Computed values

r2SCAN run on Th3Pt4Cu4 (space group Immm) finished: mean atomic volume = 19 Å^3/atom